First-principles data

## amorphous mixed oxide of indium, gallium and zinc in the atomic proportions 1:3:2, Zn atom (neighbours O at 1.92, 1.95, 1.98 and 1.99 Å; nearest metal Ga at 2.86 Å; 4.09 Å from the defect) at an O vacancy holding one H (charge 0; as H on metal; the missing O was bonded to 3 Ga; nearest metals Ga at 1.7 Å, Ga at 2.0 Å, Ga at 2.1 Å, Ga at 3.4 Å and Ga at 3.6 Å)
LAK on r2SCAN geometries results
remark: not checked against measurements; a learned potential made the glass; the isotropic part lacks core polarization; this form is never the stable one in HSE06
⁶⁷Zn isotropic hyperfine parameter A_iso: 13.7 MHz
principal value of A(⁶⁷Zn) with the smallest magnitude: 12.9 MHz
intermediate-magnitude principal value of the ⁶⁷Zn hyperfine tensor: 13.1 MHz
zinc-67 principal hyperfine parameter A of largest magnitude: 15.0 MHz

## non-crystalline InGaZnO₄ formed by cooling at 3 kelvin per picosecond, Zn atom (neighbours O at 1.94, 1.94, 1.99 and 2.05 Å; H at 2.13 Å; nearest metal Zn at 2.81 Å; 2.13 Å from the defect) at interstitial H (charge 0; as H on metal; nearest metals Zn at 1.8 Å, Zn at 2.1 Å, In at 2.6 Å, Zn at 2.8 Å and In at 3.1 Å)
r2SCAN results
remark: a learned potential made the glass; the structure isn't a minimum in HSE06; the isotropic part lacks core polarization; this form is never the stable one in HSE06
⁶⁷Zn isotropic hyperfine parameter A_iso: -26.8 MHz
principal value of A(⁶⁷Zn) with the smallest magnitude: -22.8 MHz
intermediate-magnitude principal value of the ⁶⁷Zn hyperfine tensor: -27.6 MHz
zinc-67 principal hyperfine parameter A of largest magnitude: -30.0 MHz

## Ga-Zn-O in the amorphous phase (Ga:Zn at. ratio 1:5), Zn atom (neighbours O at 1.87, 1.94 and 2.02 Å; nearest metal Zn at 2.65 Å; 2.05 Å from the defect) at an O vacancy (charge +1; the missing O was bonded to 1 Ga and 3 Zn; nearest metals Zn at 1.4 Å, Zn at 2.1 Å, Zn at 2.2 Å, Ga at 2.3 Å and Zn at 3.4 Å)
r2SCAN results
remark: not checked against measurements; a learned potential made the glass; the isotropic part lacks core polarization; this form is never the stable one in HSE06
⁶⁷Zn isotropic hyperfine parameter A_iso: 173 MHz
principal value of A(⁶⁷Zn) with the smallest magnitude: 161 MHz
intermediate-magnitude principal value of the ⁶⁷Zn hyperfine tensor: 164 MHz
zinc-67 principal hyperfine parameter A of largest magnitude: 194 MHz

## Ga-Zn-O in the amorphous phase (Ga:Zn at. ratio 1:2), Zn atom (neighbours O at 1.92, 1.93, 1.94 and 2.28 Å; nearest metal Ga at 2.72 Å; 2.33 Å from the defect) at an O vacancy (charge +1; the missing O was bonded to 1 Ga and 2 Zn; nearest metals Ga at 1.7 Å, Zn at 2.0 Å, Zn at 2.3 Å, Ga at 3.2 Å and Ga at 3.5 Å)
HSE06 on r2SCAN geometries results
remark: not checked against measurements; a learned potential made the glass; the isotropic part lacks core polarization; this form is never the stable one in HSE06
⁶⁷Zn isotropic hyperfine parameter A_iso: -4.9 MHz
principal value of A(⁶⁷Zn) with the smallest magnitude: -2.6 MHz
intermediate-magnitude principal value of the ⁶⁷Zn hyperfine tensor: -5.2 MHz
zinc-67 principal hyperfine parameter A of largest magnitude: -6.8 MHz

## amorphous mixed oxide of indium, gallium and zinc in the atomic proportions 3:1:2, metal with the most spin at interstitial H (charge 0; with a neutral H atom or a hole on O)
HSE06 on r2SCAN geometries results
remark: a learned potential made the glass; the isotropic part lacks core polarization; such forms are almost never the stable ones; most sites ionize in HSE06
isotropic ⁶⁷Zn hyperfine coupling (mean over 8 sites where that is Zn): -42.0 MHz
isotropic ⁶⁷Zn hyperfine coupling (lowest of 8 sites where that is Zn): -94.0 MHz
isotropic ⁶⁷Zn hyperfine coupling (highest of 8 sites where that is Zn): -2.0 MHz
scatter (1σ) of the isotropic ⁶⁷Zn hyperfine coupling (over 8 sites where that is Zn): 29 MHz

## amorphous mixed oxide of indium, gallium and zinc in the atomic proportions 1:1:2, Zn atom (neighbours O at 1.97, 1.98, 2.01 and 2.01 Å; nearest metal Zn at 2.87 Å; 5.08 Å from the defect) at an O vacancy (charge +1; the missing O was bonded to 2 Ga and 1 Zn; nearest metals Ga at 1.9 Å, Zn at 2.6 Å, Ga at 2.9 Å, Zn at 3.1 Å and Zn at 3.2 Å)
LAK on r2SCAN geometries results
remark: not checked against measurements; a learned potential made the glass; the isotropic part lacks core polarization; this form is never the stable one in HSE06
⁶⁷Zn isotropic hyperfine parameter A_iso: 18.7 MHz
principal value of A(⁶⁷Zn) with the smallest magnitude: 17.6 MHz
intermediate-magnitude principal value of the ⁶⁷Zn hyperfine tensor: 18.0 MHz
zinc-67 principal hyperfine parameter A of largest magnitude: 20.5 MHz

## Ga-Zn-O in the amorphous phase (Ga:Zn at. ratio 1:1), Zn atom (neighbours O at 1.96, 1.97, 1.98 and 2.01 Å; nearest metal Zn at 2.75 Å; 4.77 Å from the defect) at an O vacancy (charge +1; the missing O was bonded to 2 Ga and 2 Zn; nearest metals Ga at 1.8 Å, Ga at 1.8 Å, Zn at 2.3 Å, Zn at 2.4 Å and Zn at 3.5 Å)
r2SCAN results
remark: not checked against measurements; a learned potential made the glass; the isotropic part lacks core polarization; this form is never the stable one in HSE06
⁶⁷Zn isotropic hyperfine parameter A_iso: 12.2 MHz
principal value of A(⁶⁷Zn) with the smallest magnitude: 11.5 MHz
intermediate-magnitude principal value of the ⁶⁷Zn hyperfine tensor: 11.8 MHz
zinc-67 principal hyperfine parameter A of largest magnitude: 13.3 MHz

## amorphous mixed oxide of indium, gallium and zinc in the atomic proportions 1:3:6, Zn atom (neighbours O at 1.88, 1.95, 1.99 and 2.14 Å; nearest metal Zn at 2.82 Å; 2.38 Å from the defect) at an O vacancy (charge +1; the missing O was bonded to 2 Ga and 2 Zn; nearest metals Ga at 1.9 Å, Zn at 2.4 Å, Zn at 2.4 Å, Ga at 2.7 Å and Ga at 3.5 Å)
LAK on r2SCAN geometries results
remark: not checked against measurements; a learned potential made the glass; the isotropic part lacks core polarization; this form is never the stable one in HSE06
⁶⁷Zn isotropic hyperfine parameter A_iso: -1.6 MHz
principal value of A(⁶⁷Zn) with the smallest magnitude: 1.3 MHz
intermediate-magnitude principal value of the ⁶⁷Zn hyperfine tensor: -2.3 MHz
zinc-67 principal hyperfine parameter A of largest magnitude: -3.8 MHz

## amorphous mixed oxide of indium, gallium and zinc in the atomic proportions 5:1:6, Zn atom (neighbours O at 1.93, 1.94, 1.96 and 2.03 Å; nearest metal Zn at 2.91 Å; 4.52 Å from the defect) at interstitial H (charge 0; as H on metal; nearest metals Zn at 1.7 Å, In at 2.3 Å, In at 2.5 Å, In at 3.1 Å and Zn at 3.2 Å)
LAK on r2SCAN geometries results
remark: a learned potential made the glass; the structure isn't a minimum in HSE06; the isotropic part lacks core polarization; this form is never the stable one in HSE06
⁶⁷Zn isotropic hyperfine parameter A_iso: -3.7 MHz
principal value of A(⁶⁷Zn) with the smallest magnitude: -2.3 MHz
intermediate-magnitude principal value of the ⁶⁷Zn hyperfine tensor: -3.3 MHz
zinc-67 principal hyperfine parameter A of largest magnitude: -5.5 MHz

## amorphous In-Ga-Zn oxide (In:Ga:Zn = 2:1:3), Zn atom (neighbours O at 1.86, 1.86 and 1.98 Å; nearest metal Zn at 3.01 Å; 2.18 Å from the defect) at an O vacancy (charge +1; the missing O was bonded to 2 In, 1 Ga and 1 Zn; nearest metals In at 1.9 Å, Zn at 2.2 Å, Ga at 2.3 Å, In at 2.8 Å and Zn at 3.7 Å)
LAK on r2SCAN geometries results
remark: not checked against measurements; a learned potential made the glass; the isotropic part lacks core polarization; this form is never the stable one in HSE06
⁶⁷Zn isotropic hyperfine parameter A_iso: -4.5 MHz
principal value of A(⁶⁷Zn) with the smallest magnitude: 4.2 MHz
intermediate-magnitude principal value of the ⁶⁷Zn hyperfine tensor: -7.1 MHz
zinc-67 principal hyperfine parameter A of largest magnitude: -10.5 MHz

## amorphous In-Ga-Zn oxide (In:Ga:Zn = 1:1:4), Zn atom (neighbours O at 1.88, 1.97, 2.03 and 2.17 Å; H at 1.83 Å; nearest metal Zn at 2.84 Å; 1.83 Å from the defect) at interstitial H (charge 0; as H on metal; nearest metals Zn at 1.8 Å, Zn at 2.1 Å, Ga at 2.4 Å, Zn at 2.4 Å and Zn at 2.9 Å)
HSE06 on r2SCAN geometries results
remark: a learned potential made the glass; the isotropic part lacks core polarization; this form is never the stable one in HSE06
⁶⁷Zn isotropic hyperfine parameter A_iso: -35.0 MHz
principal value of A(⁶⁷Zn) with the smallest magnitude: -21.6 MHz
intermediate-magnitude principal value of the ⁶⁷Zn hyperfine tensor: -36.5 MHz
zinc-67 principal hyperfine parameter A of largest magnitude: -46.9 MHz